hydroxylated anatase TiO2(001), with 4.7 terminal OH per nm², Cl atom (in ClH2Si; bonded to Si) of the adsorbed product of the step O-H* + SiH2Cl2 → O-SiH2Cl* + HCl, coverage 0.78 per nm²
functional: HSE06 ΔSCF on r2SCAN+rVV10 geometries
remark: its lab check passed, but had no case like this; the real surface's full reconstruction is left out; the product may have lower forms
binding energy E<sub>b</sub> of the chlorine 2p3/2 level with respect to the vacuum level of the surface without adsorbates (calibrated to one measured line): 205.12 eV

HfO<sub>2</sub> (Pca2<sub>1</sub>), interstitial O neighboring a Ti dopant on a Hf site (O<sub>i</sub>–Ti<sub>Hf</sub>), charge -1, spin 1/2, about C1 symmetry, nucleus: O with 2 Hf at 2.02 to 2.10 Å and 1 Ti at 2.14 Å, 4.0 Å from the atom with the most spin
functional: r2SCAN on HSE06 geometries
remark: this charge is never the stable one; the electron may be partly the host's own
oxygen-17 quadrupole coupling constant (QCC): 2.30 MHz
Voronoi atomic spin population ρ: 0.042 electrons

interstitial H near the interfaces of the Hf<sub>0.5</sub>Zr<sub>0.5</sub>O<sub>2</sub>/SiO<sub>2</sub> stack on Si(001), depth 0.7 Å in the amorphous SiO<sub>2</sub>, from interface 2 (the first interface between SiO<sub>2</sub> and Hf<sub>0.5</sub>Zr<sub>0.5</sub>O<sub>2</sub>), 1 O neighbours in charge state +1, 1 Hf in charge state -1
functional: TASK
remark: one site in one model; its depth differs with its charge; the same calculation in HSE06 missed its lab check
trap energy E<sub>T</sub> − E<sub>V</sub> for the +1/-1 transition, referenced to the Si valence band: 0.15 eV

•Si(Si)_3 with added SH near the interface between Si<sub>2</sub>N<sub>2</sub>O and Si(001), 1.0 Å deep in Si, measured from interface 2
functional: r2SCAN meta-GGA
remark: one site in one model; shallow levels aren't counted; a lower structure may be missing; its depth differs with its charge
stable charge q for E<sub>V</sub> ≤ E<sub>F</sub> ≤ E<sub>C</sub> of Si: 0.00 e

Al<sub>3</sub>Ru<sub>2</sub> (I4/mmm), Ir dopant on an Al site (IrAl), most favorable crystallographically distinct site, rich conditions limited only by the pure elements or spontaneous vacancies, no other intermetallics or compounds included
functional: r2SCAN meta-GGA
remark: not checked against measurements
heat of solution of bulk iridium at the Ru-rich limit: 0.82 eV
heat of solution of bulk iridium at the Al-rich limit: 2.10 eV

corundum (Al<sub>2</sub>O<sub>3</sub>), C dopant on an O site neighboring a C dopant on an Al site (CO–CAl), most stable configuration of each charge state
functional: r2SCAN meta-GGA
remark: not checked against measurements
minimum principal component of the elastic dipole tensor, charge state -3, Fermi level at the valence band maximum (positive for expansion): 4.6 eV
middle eigenvalue of the elastic dipole tensor, charge state -3, E<sub>F</sub> at the valence band maximum (positive for lattice expansion): 28.7 eV
P<sub>max</sub>(q = -3, E<sub>F</sub> = E<sub>VBM</sub>), largest eigenvalue of the elastic dipole tensor (positive = expansion): 40.9 eV

Sn cluster of 6 atoms on β-Si<sub>3</sub>N<sub>4</sub>(10-10) carrying 4.5 NH<sub>2</sub>/nm² and 4.5 NH/nm², most stable cluster geometry obtained, surface reaction not included
functional: r2SCAN+rVV10
remark: this method missed its lab check; may include a change of the surface itself
energy gain per atom on clustering of isolated adatoms (positive if clustering is favourable): 1.43 eV
E_(N−1) + E<sub>1</sub> − E<sub>N</sub> (adsorbed clusters and isolated adatom): 1.81 eV

a-InGaZnO (In:Ga:Zn = 2:1:3), O atom (bonded to 3 In and 1 Ga; 3.24 Å from the defect) at interstitial H (charge +1; as a hydroxyl; nearest metals Zn at 2.6 Å, Ga at 2.8 Å, In at 2.8 Å, In at 2.8 Å and Ga at 2.9 Å)
functional: r2SCAN meta-GGA
remark: not checked against measurements; a learned potential made the glass; includes a lasting rearrangement of the glass; without the cell's charged background, about 0.2 eV higher per unit of positive charge; with the core hole its sign may differ
O 1s binding energy shift in the initial-state approximation, relative to the O mean in the pristine film: -0.17 eV
ΔE<sub>B</sub>(O 1s, initial state) with respect to the same site in the defect-free cell: -0.04 eV

the aqueous oxidation of the Ge-Ge bond of GeH2(GeH3)-GeH3 (a cluster model of germanium) by H2O2 with F⁻, 3 further explicit waters, etchant at 1 mol/L, its parts already together, one-step oxidation
functional: r2SCAN-D4/SMD//B3LYP-D4
remark: this method missed its lab check
G<sub>TS</sub> − G<sub>reactants</sub> (separated reactants) for making 2 Ge-O bonds, breaking Ge-Ge and O-O and transferring H, at 25 °C: 127.4 kJ mol⁻¹

AlTi<sub>2</sub>N (P6<sub>3</sub>/mmc), vacancy-assisted Mn migration, substituting for Al, as a complex with a vacant Al site
functional: optB86b-vdW on r2SCAN geometries
magnetic moment of Mn at the transition state: 3.14 μB

isolated Sn adatom at the A-type step (square microfacet) of Ru(0001)
functional: RPBE
step attachment energy at the ascending step edge, relative to the terrace (negative if bound to the step): -0.893 eV

aqueous-phase rupture of the Si–O linkage by the HF<sub>2</sub>⁻ ion in hafnium silicate modeled as the cluster SiF<sub>3</sub>-OHf(OH)<sub>3</sub>, 3 additional explicit H₂O, etchant at 1 mol L⁻¹, associative reaction path
functional: r2SCAN-D4/SMD//B3LYP-D4
remark: this method missed its lab check; includes the metal's uptake of water; the metal may hold too few waters; forms with a further bridge, which can be much lower, were left out
Gibbs free energy of the third intermediate (adduct) relative to the separated reactants at 25 °C: -93.4 kJ mol⁻¹
relative Gibbs energy of TS4 (Si-O bond breaking, 25 °C, separated reactants set to zero): -40.2 kJ mol⁻¹
relative free energy of the product complex (PC) at 25 °C, with the sum of the isolated reactants set to zero: -85.9 kJ mol⁻¹

AlN, Sr dopant on an Al site (SrAl), charge 0, spin 1/2, about Cs symmetry, nucleus: Sr with 5 N at 2.28 to 2.95 Å, part of the defect, 2.28 Å from the atom with the most spin
functional: PBEsol on HSE06 geometries
nuclear quadrupole coupling constant of ⁸⁷Sr: 65.9 MHz
Voronoi atomic spin population ρ: 0.056 electrons

Al<sub>2</sub>O<sub>3</sub> layer on the (0001) surface of GaN, O atom (bonded to 3 Al at 1.74 to 1.83 Å; 3.4 Å from the defect's centre; 1.4 Å into the amorphous Al2O3 from the interface at the N face (000-1) of GaN) at an N dangling bond (backed by three Ga) with O in place of the N (charge 0; 1.2 Å into the GaN from the interface at the N face (000-1) of GaN) in a stack
functional: r2SCAN ΔSCF on HSE06 geometries
remark: atoms' shifts narrowly missed their lab check; one small model of the interface; the glass has partly ordered
O 1s BE shift (reference: mean peak position inside the amorphous Al<sub>2</sub>O<sub>3</sub>, defect absent): -0.08 eV

a-InGaZnO (In:Ga:Zn = 1:1:4), O atom (bonded to 2 In and 2 Zn at 1.97 to 2.27 Å), defect-free, melt-quenched sample 6
functional: HSE06 on r2SCAN geometries
remark: such values missed their lab check; a learned potential made the glass
¹⁷O NMR quadrupolar coupling parameter C_Q: -2.41 MHz

a-Ga-Zn-O (cation ratio Ga:Zn = 1:1), O atom (bonded to 2 Ga and 1 Zn; 3.20 Å from the defect) at an O vacancy (charge 0; the missing O was bonded to 1 Ga and 2 Zn; nearest metals Ga at 1.5 Å, Zn at 1.6 Å, Zn at 1.8 Å, Zn at 2.9 Å and Zn at 3.8 Å)
functional: r2SCAN meta-GGA
remark: not checked against measurements; a learned potential made the glass; with the core hole its sign may differ
O 1s binding energy shift in the initial-state approximation, relative to the O mean in the pristine film: -0.50 eV
ΔE<sub>B</sub>(O 1s, initial state) with respect to the same site in the defect-free cell: 0.07 eV